Relaxed structures from a DFT study of a Si vacancy near the interface of Si3N4 on Si(111)

They can include metastable forms and reference structures, such as a clean host or a free molecule. Learned potentials proposed many of the starting structures, and made any amorphous part.

A periodic cell (H25N83Si171), relaxed in r2SCAN:
279
Lattice="11.5491 0 0 0 13.3358 0 -0.9832 0.6514 26.3475" pbc="T T T"
Si 1.606 3.394 0.496
Si 7.416 6.515 0.451
Si 11.13 6.694 0.482
Si 3.608 6.937 0.578
Si 11.221 0.32 0.729
Si 5.266 3.607 0.697
Si 1.786 10.193 0.671
Si 5.682 10.221 0.721
Si 3.491 0.196 0.761
Si 9.312 10.248 0.928
Si 9.334 3.397 1.005
Si 7.485 0.198 1.148
Si 1.632 5.696 1.184
Si 11.308 9.012 1.267
Si 7.465 8.864 1.391
Si 5.433 5.766 1.53
Si 3.68 9.111 1.472
Si 1.57 12.409 1.493
Si 3.477 2.389 1.572
Si 7.246 2.489 1.612
Si 9.301 5.674 1.604
Si 5.459 12.42 1.553
Si 11.312 2.418 1.722
Si 9.425 12.431 1.804
Si 1.642 5.697 3.67
Si 11.298 9.025 3.723
Si 7.423 8.995 3.796
Si 3.612 9.068 3.831
Si 3.532 2.396 3.919
Si 9.307 5.72 3.947
Si 5.487 5.754 3.894
Si 1.607 12.408 3.867
Si 5.459 12.425 3.896
Si 7.354 2.429 3.955
Si 11.276 2.39 4.031
Si 9.399 12.403 4.085
Si 1.664 7.912 4.534
Si 3.541 4.627 4.635
Si 9.368 7.961 4.626
Si 3.545 11.289 4.63
Si 7.393 11.262 4.609
Si 5.454 1.299 4.731
Si 11.276 4.64 4.652
Si 5.499 7.963 4.681
Si 11.305 11.222 4.691
Si 1.641 1.266 4.752
Si 9.298 1.315 4.761
Si 7.372 4.625 4.755
Si 1.653 7.909 6.923
Si 3.553 4.606 7.022
Si 11.23 4.618 7.015
Si 5.48 7.963 7.032
Si 9.337 7.952 6.988
Si 3.552 11.297 6.979
Si 7.374 11.293 6.985
Si 11.278 11.282 7.031
Si 1.638 1.283 7.097
Si 5.469 1.296 7.086
Si 9.294 1.292 7.112
Si 7.37 4.605 7.114
Si 1.649 10.14 7.709
Si 9.311 10.187 7.718
Si 1.603 3.535 7.815
Si -0.282 6.833 7.756
Si 3.564 6.816 7.793
Si 7.396 6.847 7.801
Si 5.46 10.194 7.802
Si 3.564 13.495 7.842
Si 9.306 3.501 7.898
Si 7.364 13.499 7.896
Si 11.245 13.525 7.858
Si 5.445 3.494 7.953
Si 1.641 10.159 10.026
Si 9.305 10.197 10.04
Si -0.289 6.821 10.102
Si 7.375 6.836 10.146
Si 1.568 3.553 10.17
Si 3.583 6.79 10.157
Si 5.453 10.196 10.164
Si 3.559 13.496 10.187
Si -0.298 13.571 10.233
Si 9.261 3.473 10.282
Si 7.355 13.508 10.297
Si 5.436 3.468 10.382
Si -0.308 9.076 10.708
Si 3.518 9.024 10.828
Si 7.404 9.075 10.847
Si 1.637 12.367 10.849
Si 9.305 5.739 10.888
Si 9.33 12.382 10.906
Si 3.404 2.357 11.018
Si 1.633 5.778 10.997
Si -0.318 2.484 11.116
Si 5.501 5.728 11.096
Si 5.42 12.37 11.11
Si 7.372 2.353 11.26
Si -0.369 9.031 12.991
Si 3.445 9.004 13.138
Si 2.629 2.556 13.242
Si 9.275 5.77 13.211
Si 7.369 9.092 13.166
Si 1.619 12.236 13.162
Si 9.384 12.369 13.232
Si 1.691 5.922 13.387
Si 0.039 2.665 13.525
Si 5.543 5.728 13.514
Si 5.347 12.223 13.531
Si 7.364 2.282 13.762
H 1.42 13.588 13.758
Si 9.305 8.008 13.9
Si -0.271 11.155 13.892
Si 3.509 4.599 14.048
Si 5.407 8.076 13.996
Si 7.446 11.266 14.036
Si 1.469 8.116 14.067
Si -0.284 5.079 14.193
Si 3.374 11.048 14.171
Si 9.713 1.085 14.319
N 3.451 1.604 14.443
Si 7.557 4.631 14.365
Si 5.116 0.979 14.518
H 7.598 11.056 15.51
N 9.667 8.235 15.607
N 5.395 8.689 15.619
N 0.165 11.174 15.61
N 3.589 3.974 15.654
N -0.566 5.891 15.822
N 1.038 8.429 15.808
N 3.027 10.435 15.83
N 9.979 13.58 15.88
H 9.356 9.131 15.972
Si 3.639 2.265 16.099
N 8.036 4.875 16.057
H 6.172 8.355 16.187
N 4.848 1.001 16.27
Si -0.429 7.631 16.321
Si 1.355 10.097 16.33
H 7.951 2.082 16.353
H -0.386 3.185 16.555
Si 9.677 5.047 16.63
Si 4.345 9.582 16.64
N 7.048 2.345 16.729
Si -0.441 12.401 16.653
N 10.209 3.404 16.81
Si 8.923 13.302 17.23
Si 7.064 3.993 17.28
Si 3.98 4.407 17.272
N 7.196 13.021 17.299
Si 6.077 1.129 17.441
H 3.24 7.664 17.513
N 5.578 4.609 17.582
H 8.206 7.885 17.565
H 3.615 12.519 17.64
N 0.841 13.046 17.631
N 3.264 2.787 17.742
H 1.931 5.456 17.686
N 5.294 10.577 17.675
N 9.832 11.901 17.711
H 0.88 0.71 17.778
N 3.697 8.523 17.808
N 1.026 10.421 18.03
Si 6.69 11.517 18.04
N 2.873 5.49 18.057
N 10.864 8.174 18.059
N 9.59 5.828 18.164
Si 9.666 2.76 18.291
N 9.415 1.083 18.422
Si 9.302 7.452 18.421
N 7.925 10.376 18.543
N 3.305 12.166 18.541
N 8.182 3.642 18.637
Si 1.64 11.947 18.698
H 10.139 5.394 18.899
N 5.184 1.453 19.042
H 0.21 3.535 19.145
Si 0.127 9.35 19.051
Si 4.53 11.156 19.185
Si 9.321 11.222 19.165
Si 4.473 8.374 19.314
Si 3.761 2.522 19.361
N -0.582 2.968 19.416
N 6.169 8.13 19.373
N 5.952 12.091 19.475
H 7.375 1.085 19.551
Si 7.389 9.271 19.689
Si 3.07 5.566 19.755
Si 8.739 0.689 19.941
H 1.71 1.503 19.922
N 8.51 7.786 20.018
N 10.392 10.153 20.036
N 3.731 7.111 20.144
N 4.054 4.136 20.232
Si 7.801 4.195 20.176
Si 5.616 13.595 20.186
N 6.61 5.426 20.288
N 4.18 9.817 20.273
N 8.66 12.35 20.319
N 2.448 1.975 20.44
N 1.228 9.01 20.36
N 1.546 11.973 20.436
Si 6.854 7.023 20.476
N 1.534 6.122 20.55
Si 2.235 7.691 20.84
H 9.114 7.884 20.842
N 9.29 4.546 20.945
Si 10.4 3.196 20.994
N 9.204 1.846 21.15
N 6.783 3.242 21.225
Si 5.5 4.404 21.195
N 7.235 9.961 21.223
N 4.416 12.945 21.275
Si 1.391 10.501 21.375
N 6.62 0.646 21.577
Si 2.806 12.512 21.614
Si 7.779 11.578 21.724
N 0.352 3.931 21.791
Si 10.246 10.112 21.806
Si 0.674 5.593 21.921
Si 7.636 1.976 21.97
Si 3.802 9.656 22.042
N 6.546 7.374 22.144
Si 2.084 1.975 22.172
N 2.773 10.942 22.342
N 2.766 8.261 22.385
Si 9.433 5.055 22.536
N -0.83 6.222 22.539
N 0.185 10.446 22.531
Si 6.634 8.994 22.555
N 9.155 11.187 22.615
Si 5.526 13.144 22.584
N 2.44 13.693 22.738
N 5.179 5.001 22.842
N 9.632 8.715 22.776
N 6.57 11.906 23.034
H 2.623 5.505 23.104
N 5.11 9.567 23.076
N 0.611 1.929 23.178
N 3.337 2.711 23.22
N 8.053 5.517 23.324
N 1.703 5.9 23.298
N 9.965 3.642 23.422
Si 6.453 6.123 23.378
Si 0.111 3.533 23.492
N 7.828 1.925 23.668
Si 10.498 7.49 23.671
Si 1.997 7.561 23.785
Si 8.931 9.944 23.808
N 4.975 0.597 24.004
Si 3.306 1.092 24.006
Si 4.39 3.871 23.983
N 0.445 8.221 24.148
N 7.315 9.545 24.096
Si 5.971 10.668 24.089
Si 0.223 9.961 24.191
Si 6.366 1.557 24.556
Si 9.132 2.69 24.593
Si 0.596 1.71 24.887
N 5.611 3.017 24.854
N 10.203 10.193 24.918
Si 8.346 5.717 25.007
H 3.935 7.95 24.991
H 2.073 11.183 25.003
N 6.718 6.46 25.148
N 9.678 6.889 25.14
N 0.646 3.49 25.164
H 6.289 3.696 25.196
N 2.975 7.68 25.186
H 4.955 12.27 25.226
N 10.357 1.478 25.349
H 3.293 5.531 25.32
N 1.161 10.846 25.284
H 10.165 11.125 25.314
N 2.175 0.997 25.366
N 3.857 4.692 25.381
N 5.065 11.267 25.385
N 8.534 4.051 25.603
H 7.668 13.352 25.599
H 8.143 11.292 25.838
N 7.069 0.79 25.862

A periodic cell (H25N83Si171, charge -1, net moment 1 μB), relaxed in r2SCAN:
279
Lattice="11.5491 0 0 0 13.3358 0 -0.9832 0.6514 26.3475" pbc="T T T"
Si 1.593 3.388 0.501
Si 7.405 6.512 0.456
Si 11.12 6.69 0.483
Si 3.597 6.924 0.58
Si 11.21 0.311 0.735
Si 5.258 3.602 0.714
Si 1.775 10.183 0.665
Si 5.674 10.209 0.717
Si 3.48 0.187 0.78
Si 9.303 10.237 0.933
Si 9.322 3.388 1.004
Si 7.479 0.188 1.153
Si 1.62 5.687 1.184
Si 11.299 9 1.274
Si 7.456 8.853 1.395
Si 5.425 5.761 1.538
Si 3.671 9.098 1.461
Si 1.558 12.394 1.494
Si 3.465 2.384 1.578
Si 7.239 2.48 1.614
Si 9.289 5.666 1.601
Si 5.455 12.407 1.552
Si 11.299 2.411 1.719
Si 9.418 12.419 1.81
Si 1.627 5.676 3.664
Si 11.288 8.999 3.725
Si 3.606 9.037 3.816
Si 7.414 8.973 3.799
Si 3.522 2.38 3.918
Si 5.474 5.738 3.9
Si 9.285 5.702 3.943
Si 1.597 12.379 3.862
Si 5.455 12.401 3.894
Si 7.349 2.413 3.952
Si 11.262 2.373 4.024
Si 9.393 12.38 4.091
Si 1.66 7.886 4.526
Si 3.529 4.61 4.628
Si 11.257 4.624 4.629
Si 9.36 7.937 4.627
Si 7.39 11.235 4.608
Si 3.542 11.252 4.598
Si 1.63 1.241 4.723
Si 5.451 1.279 4.711
Si 5.494 7.942 4.683
Si 11.299 11.193 4.686
Si 9.293 1.293 4.753
Si 7.354 4.601 4.759
Si 1.657 7.876 6.917
Si 3.558 11.242 6.936
Si 3.535 4.578 7.011
Si 11.204 4.602 6.984
Si 5.48 7.933 7.037
Si 9.331 7.916 6.993
Si 11.28 11.241 7.025
Si 7.38 11.258 6.984
Si 1.628 1.249 7.058
Si 5.471 1.268 7.058
Si 9.296 1.262 7.101
Si 7.341 4.568 7.122
Si -0.276 6.807 7.748
Si 1.661 10.106 7.691
Si 9.316 10.147 7.721
Si 3.566 13.441 7.74
Si 1.571 3.504 7.75
Si 3.568 6.782 7.794
Si 7.391 6.809 7.812
Si 5.465 10.164 7.799
Si 11.25 13.485 7.828
Si 9.293 3.475 7.873
Si 7.366 13.469 7.869
Si 5.411 3.451 7.952
Si 1.658 10.102 10.01
Si 9.316 10.147 10.046
Si 1.495 3.517 10.086
Si -0.273 6.784 10.097
Si 3.555 13.408 10.054
Si 3.597 6.739 10.163
Si 7.368 6.788 10.163
Si 5.46 10.168 10.166
Si -0.277 13.516 10.197
Si 9.243 3.447 10.253
Si 7.363 13.461 10.265
Si 5.352 3.39 10.391
Si -0.282 9.034 10.709
Si 3.538 8.976 10.83
Si 1.664 12.303 10.825
Si 3.259 2.234 10.87
Si 9.323 5.709 10.873
Si 7.407 9.035 10.854
Si 9.347 12.344 10.873
Si 1.646 5.707 10.969
Si -0.351 2.424 11.079
Si 5.5 5.649 11.113
Si 5.415 12.362 11.082
Si 7.348 2.32 11.184
Si 2.359 1.681 13.036
Si -0.177 9.102 12.995
Si 3.518 9.023 13.146
Si 1.839 12.567 13.149
Si 9.415 5.835 13.188
Si 7.404 9.089 13.178
Si 9.434 12.337 13.192
Si 1.871 5.66 13.348
Si 0.004 2.562 13.503
Si 5.609 5.624 13.548
Si 5.367 12.41 13.521
Si 7.519 2.336 13.635
N 3.831 2.358 13.82
Si 9.428 8.102 13.869
Si -0.078 11.335 13.859
Si 5.445 8.03 14.02
Si 7.445 11.308 14
Si 3.745 4.18 14.127
Si 1.609 7.991 14.07
Si -0.186 5.03 14.184
Si 3.438 11.113 14.153
Si 9.703 1.059 14.272
Si 7.696 4.675 14.324
Si 5.2 1.345 14.37
H 7.598 11.104 15.474
N 9.727 8.237 15.595
N 5.392 8.646 15.642
N 0.192 11.218 15.601
H 7.098 2.159 15.787
N 3.453 3.947 15.774
N -0.506 5.873 15.807
N 1.091 8.415 15.788
N 3.041 10.458 15.805
H 2.103 1.564 15.898
N 9.928 13.595 15.852
N 8.104 4.834 16.037
H 9.429 9.131 15.978
N 4.757 1.242 16.108
H 6.133 8.288 16.242
Si 3.328 2.275 16.322
Si -0.378 7.616 16.306
Si 1.368 10.109 16.304
H -0.297 3.191 16.648
Si 9.739 5.025 16.619
Si 4.331 9.569 16.631
Si -0.504 12.415 16.648
N 7.141 2.277 16.799
N 10.278 3.396 16.826
Si 8.823 13.36 17.178
Si 7.104 3.966 17.257
Si 4.012 4.424 17.329
N 7.086 13.027 17.259
Si 5.959 1.164 17.387
N 5.627 4.638 17.511
H 3.234 7.651 17.527
H 8.224 7.872 17.53
H 3.558 12.435 17.583
H 1.992 5.463 17.711
N 5.261 10.572 17.671
N 9.736 11.916 17.654
N 0.75 13.053 17.677
N 3.675 8.523 17.81
H 0.678 0.694 17.927
N 3.243 2.889 17.925
N -0.667 8.16 18.046
N 1.017 10.42 18.009
Si 6.65 11.516 18.026
N 2.929 5.556 18.087
N 9.614 5.815 18.149
Si 9.651 2.733 18.269
N 9.4 1.061 18.415
Si 9.315 7.44 18.396
N 7.89 10.372 18.522
N 3.268 12.163 18.517
N 8.178 3.629 18.636
Si 1.599 11.954 18.696
H 10.157 5.39 18.892
N 5.148 1.446 19.028
Si 0.122 9.353 19.033
H 0.166 3.548 19.14
Si 9.287 11.227 19.125
Si 4.495 11.156 19.176
Si 4.459 8.381 19.315
N -0.59 2.934 19.413
N 6.155 8.122 19.365
H 7.354 1.076 19.542
Si 3.764 2.555 19.472
N 5.924 12.078 19.475
Si 7.374 9.264 19.67
Si 3.083 5.586 19.789
Si 8.721 0.679 19.928
H 1.638 1.729 19.931
N 8.506 7.783 19.991
N 10.376 10.165 20.003
Si 7.799 4.188 20.172
N 3.731 7.132 20.178
Si 5.609 13.59 20.17
N 4.069 4.162 20.295
N 6.612 5.423 20.29
N 4.162 9.822 20.272
N 8.63 12.341 20.299
N 1.215 9.017 20.353
N 1.535 11.978 20.436
N 2.441 1.973 20.507
Si 6.852 7.021 20.468
N 1.532 6.124 20.562
Si 2.218 7.702 20.848
H 9.109 7.885 20.814
N 9.288 4.538 20.94
Si 10.388 3.18 20.99
N 9.192 1.83 21.144
N 6.785 3.243 21.235
Si 5.517 4.419 21.232
N 7.221 9.949 21.207
N 4.395 12.969 21.265
Si 1.382 10.506 21.371
N 6.601 0.651 21.568
Si 2.791 12.522 21.615
Si 7.76 11.567 21.703
N 0.338 3.925 21.793
Si 10.233 10.115 21.782
Si 0.666 5.586 21.927
Si 7.632 1.966 21.97
Si 3.787 9.657 22.042
N 6.547 7.368 22.138
Si 2.076 1.955 22.218
N 2.764 10.947 22.338
N 2.74 8.272 22.393
Si 9.428 5.048 22.534
N -0.84 6.218 22.536
Si 6.623 8.989 22.543
N 0.169 10.45 22.517
N 9.139 11.186 22.592
Si 5.509 13.147 22.574
N 9.623 8.715 22.758
N 2.437 13.674 22.775
N 5.187 5.003 22.87
N 6.548 11.898 23.009
H 2.606 5.492 23.131
N 5.098 9.556 23.069
N 0.598 1.918 23.191
N 3.336 2.698 23.25
N 8.053 5.517 23.326
N 1.688 5.897 23.306
N 9.951 3.628 23.418
Si 6.457 6.128 23.39
Si 0.097 3.522 23.494
N 7.823 1.909 23.667
Si 10.484 7.491 23.664
Si 1.98 7.559 23.79
Si 8.921 9.945 23.789
Si 3.306 1.078 24.036
Si 4.392 3.863 24.003
N 4.975 13.92 24.009
N 0.429 8.223 24.14
N 7.307 9.546 24.079
Si 5.959 10.663 24.076
Si 0.207 9.964 24.18
Si 6.366 1.542 24.561
Si 9.123 2.68 24.595
Si 0.585 1.706 24.903
N 5.613 3.003 24.863
N 10.186 10.193 24.901
Si 8.344 5.714 25.012
H 3.915 7.966 24.992
H 2.054 11.187 24.995
N 9.671 6.889 25.136
N 0.632 3.485 25.166
H 6.292 3.679 25.212
N 6.718 6.464 25.15
N 2.964 7.666 25.186
H 4.959 12.263 25.228
H 3.317 5.542 25.327
N 1.144 10.844 25.275
H 10.145 11.115 25.32
N 2.164 0.993 25.384
N 10.345 1.469 25.351
N 3.859 4.689 25.394
N 5.059 11.257 25.377
N 8.525 4.045 25.6
H 7.671 13.342 25.609
H 8.128 11.277 25.841
N 7.07 0.779 25.867

A periodic cell (H25N83Si171, charge -2), relaxed in r2SCAN:
279
Lattice="11.5491 0 0 0 13.3358 0 -0.9832 0.6514 26.3475" pbc="T T T"
Si 1.602 3.387 0.494
Si 7.414 6.505 0.453
Si 11.127 6.681 0.475
Si 3.603 6.92 0.567
Si 11.221 0.313 0.73
Si 5.263 3.595 0.7
Si 1.781 10.18 0.664
Si 5.678 10.207 0.718
Si 3.486 0.188 0.77
Si 9.309 10.236 0.929
Si 9.327 3.389 1.011
Si 7.485 0.188 1.148
Si 1.628 5.684 1.187
Si 11.305 8.997 1.271
Si 7.461 8.853 1.397
Si 5.429 5.755 1.532
Si 3.676 9.094 1.464
Si 1.567 12.396 1.496
Si 3.472 2.383 1.58
Si 7.243 2.478 1.62
Si 9.3 5.666 1.609
Si 5.458 12.409 1.551
Si 11.309 2.411 1.725
Si 9.425 12.42 1.807
Si 1.643 5.68 3.675
Si 11.298 9.008 3.725
Si 7.423 8.982 3.802
Si 3.615 9.052 3.825
Si 3.532 2.386 3.925
Si 5.484 5.74 3.901
Si 1.609 12.394 3.869
Si 5.462 12.414 3.896
Si 7.354 2.419 3.96
Si 11.277 2.38 4.035
Si 9.306 5.706 3.955
Si 9.402 12.39 4.088
Si 1.667 7.894 4.534
Si 9.367 7.946 4.636
Si 7.394 11.25 4.615
Si 3.549 11.273 4.627
Si 5.455 1.289 4.739
Si 3.539 4.613 4.655
Si 11.278 4.628 4.666
Si 5.499 7.949 4.69
Si 11.307 11.206 4.692
Si 1.643 1.254 4.758
Si 9.3 1.304 4.766
Si 7.369 4.613 4.771
Si 1.662 7.887 6.921
Si 3.552 4.585 7.046
Si 11.238 4.603 7.032
Si 5.482 7.947 7.044
Si 9.337 7.933 6.999
Si 3.56 11.286 6.975
Si 7.378 11.28 6.991
Si 11.285 11.263 7.029
Si 1.646 1.27 7.103
Si 5.467 1.292 7.092
Si 9.299 1.279 7.116
Si 7.354 4.584 7.134
Si 1.661 10.118 7.693
Si 9.317 10.172 7.722
Si -0.275 6.823 7.767
Si 3.569 6.797 7.814
Si 7.396 6.827 7.822
Si 5.463 10.18 7.812
Si 3.574 13.48 7.848
Si 1.603 3.512 7.854
Si 9.304 3.491 7.904
Si 7.363 13.491 7.894
Si 11.253 13.507 7.854
Si 5.431 3.475 8.005
Si 1.655 10.127 10.003
Si 9.311 10.186 10.045
Si -0.277 6.816 10.114
Si 1.554 3.544 10.215
Si 3.592 6.763 10.183
Si 7.364 6.812 10.17
Si 5.452 10.193 10.176
Si -0.276 13.545 10.222
Si 3.551 13.541 10.183
Si 9.256 3.461 10.286
Si 7.352 13.495 10.292
Si 5.362 3.436 10.463
Si -0.296 9.072 10.709
Si 3.526 9.002 10.837
Si 7.407 9.063 10.847
Si 1.664 12.319 10.818
Si 9.317 5.732 10.89
Si 9.337 12.379 10.89
Si 1.631 5.768 11.025
Si -0.334 2.451 11.129
Si 5.404 12.378 11.105
Si 3.308 2.369 11.203
Si 7.353 2.35 11.231
Si 5.498 5.708 11.163
Si -0.266 9.129 12.995
Si 1.722 12.469 13.137
Si 2.216 1.51 13.205
Si 9.375 5.797 13.21
Si 3.472 9.007 13.151
Si 7.411 9.09 13.164
Si 9.4 12.386 13.213
Si 1.825 5.82 13.403
Si 5.389 12.236 13.535
Si -0.018 2.562 13.554
Si 5.551 5.737 13.6
Si 7.431 2.303 13.684
Si 3.637 4.367 13.948
Si 9.388 8.058 13.868
Si -0.169 11.307 13.861
Si 5.448 8.088 14.006
Si 7.481 11.263 14.015
Si 1.51 8.063 14.062
Si 3.378 11.085 14.136
Si -0.193 5.05 14.192
Si 9.656 1.105 14.298
N 3.508 1.594 14.303
Si 7.614 4.669 14.33
Si 5.086 0.991 14.524
H 7.636 11.065 15.491
N 3.503 3.855 15.607
N 9.691 8.236 15.594
N 5.409 8.743 15.617
N 0.156 11.218 15.598
H 6.95 2.16 15.799
N -0.531 5.887 15.815
N 1.046 8.443 15.798
N 3.012 10.47 15.811
N 9.921 13.598 15.861
N 8.078 4.838 16.032
H 9.404 9.144 15.952
Si 3.317 2.141 16.1
H 1.931 1.569 16.157
H 6.169 8.408 16.204
N 4.77 1.029 16.263
Si -0.409 7.623 16.305
Si 1.338 10.123 16.309
H -0.319 3.19 16.631
Si 9.711 5.025 16.603
Si 4.323 9.606 16.62
Si -0.49 12.435 16.648
N 7.107 2.275 16.804
N 10.252 3.394 16.797
Si 7.067 3.968 17.241
Si 3.995 4.346 17.192
Si 8.841 13.352 17.198
N 7.124 13.014 17.313
H 1.173 0.621 17.479
Si 5.981 1.138 17.457
N 5.597 4.661 17.459
H 3.249 7.655 17.483
H 8.197 7.856 17.541
H 1.97 5.435 17.635
H 3.588 12.516 17.638
N 5.26 10.582 17.687
N 9.777 11.925 17.686
N 0.773 13.047 17.676
N 3.305 2.837 17.808
N 3.681 8.527 17.782
N 2.916 5.503 17.995
N 1.003 10.415 18.026
N 9.6 5.805 18.146
N 10.858 8.16 18.053
Si 6.658 11.516 18.051
Si 9.632 2.74 18.243
N 9.39 1.072 18.422
Si 9.298 7.428 18.394
N 7.901 10.373 18.538
N 3.272 12.175 18.544
N 8.155 3.627 18.625
Si 1.603 11.947 18.697
H 10.212 5.4 18.846
Si 0.111 9.342 19.038
N 5.168 1.444 19.079
H 0.208 3.474 19.088
Si 9.299 11.231 19.139
Si 4.495 11.157 19.185
Si 4.457 8.377 19.286
Si 3.761 2.552 19.382
N -0.616 2.969 19.381
N 6.154 8.129 19.366
N 5.927 12.069 19.506
H 7.358 1.078 19.581
Si 3.082 5.562 19.695
Si 7.381 9.262 19.678
Si 8.731 0.683 19.934
H 1.679 1.591 19.913
N 8.497 7.773 19.996
N 10.373 10.157 20.02
N 3.721 7.111 20.117
Si 7.785 4.185 20.159
Si 5.603 13.582 20.204
N 4.054 4.153 20.252
N 6.597 5.419 20.28
N 4.153 9.808 20.267
N 8.643 12.343 20.317
N 1.207 8.995 20.357
N 1.538 11.955 20.444
N 2.448 1.965 20.468
N 1.529 6.106 20.517
Si 6.842 7.016 20.458
Si 2.224 7.674 20.815
H 9.106 7.866 20.815
N 9.268 4.533 20.942
Si 10.386 3.192 20.951
N 9.199 1.838 21.151
N 6.774 3.24 21.229
Si 5.493 4.406 21.199
N 7.229 9.945 21.218
N 4.401 12.941 21.3
Si 1.38 10.483 21.369
N 6.606 0.641 21.599
Si 2.792 12.495 21.625
Si 7.765 11.569 21.711
N 0.318 3.922 21.773
Si 10.23 10.109 21.788
Si 0.662 5.58 21.883
Si 7.632 1.972 21.966
Si 3.789 9.637 22.031
N 6.542 7.36 22.134
Si 2.088 1.947 22.181
N 2.759 10.919 22.349
N 2.758 8.235 22.369
Si 9.428 5.042 22.528
N -0.84 6.216 22.518
Si 6.625 8.98 22.542
N 0.169 10.436 22.523
N 9.14 11.178 22.609
Si 5.516 13.133 22.598
N 9.622 8.705 22.765
N 2.43 13.667 22.767
N 5.179 4.994 22.855
N 6.558 11.887 23.034
H 2.608 5.484 23.07
N 5.099 9.547 23.067
N 0.615 1.931 23.182
N 3.343 2.689 23.23
N 8.051 5.51 23.324
N 1.688 5.876 23.271
N 9.962 3.654 23.447
Si 6.452 6.116 23.374
Si 0.106 3.534 23.48
N 7.828 1.923 23.669
Si 10.49 7.479 23.652
Si 1.986 7.537 23.764
Si 8.92 9.931 23.796
Si 3.305 1.077 24.02
Si 4.391 3.858 23.986
N 4.974 13.916 24.028
N 0.438 8.205 24.134
N 7.306 9.527 24.088
Si 5.96 10.646 24.08
Si 0.211 9.945 24.179
Si 6.369 1.548 24.558
Si 9.129 2.69 24.597
Si 0.597 1.717 24.89
N 5.613 3.007 24.861
N 10.191 10.173 24.91
Si 8.344 5.709 25.004
H 3.924 7.912 24.973
H 2.058 11.168 24.989
N 6.718 6.455 25.149
N 9.677 6.878 25.132
N 0.647 3.491 25.162
H 6.295 3.686 25.195
N 2.962 7.651 25.172
H 4.954 12.251 25.221
H 3.288 5.514 25.319
N 1.148 10.829 25.276
H 10.154 11.101 25.316
N 2.169 0.996 25.378
N 10.357 1.478 25.353
N 3.853 4.676 25.384
N 5.06 11.247 25.381
N 8.521 4.046 25.611
H 7.678 13.349 25.602
H 8.138 11.276 25.839
N 7.079 0.787 25.865
